| Crystal | System | Method | Remark | r_min(B–Ni) measured from the solute [Å] | r_min(B–Si) measured from the solute [Å] | Bader charge of solute B [e] | Voronoi volume of the B solute [Å³] |
|---|---|---|---|---|---|---|---|
| B on the Si site at the Pnma NiSi(010)/bilayer graphene coincidence interface | energetically preferred site, 1.13 nm² of interface per solute atom, supercell of 4:21 surface unit cells, rotated 12.6°, graphene strain 2.4% and 1% | r2SCAN+rVV10 | an idealized interface, with no sites tried inside the graphene | 1.99 | 2.37 | -0.24 | 9.0 |